DFT-PBE predicts that CoCu$_{3}$ intermetallic (space group #65) ((001) in-plane biaxial strain of -1.5%) (remark: doubtful: the average over energy may be far from the value at the Fermi level itself, and can even change the other way) has an electronic density of states near the Fermi level (within about 0.2 eV) of 0.699 states/eV per atom and a spin polarization ratio near the Fermi energy of -50.58 %.
WC gives FePtPdNi intermetallic (space group #47) ((010) in-plane biaxial strain of -2.4%) an electronic density of states near the Fermi level (within about 0.2 eV) of 0.896 states/eV per atom, an average v$_{F}$ of 3.102 10⁵ m/s, a spin polarization ratio near the Fermi energy of -53.66 % and a maximum site-projected spin moment of 3.188 Bohr magnetons.
DFT-PBE gives the zirconium vanadium carbide ZrVC$_{2}$ (space group #12) (-1.6% [100] uniaxial strain) a calculated band gap of 0.00 eV.
DFT-HSE06 gives a sheet of BiSbTe3 a calculated E$_{g}$^dir of 1.422 eV.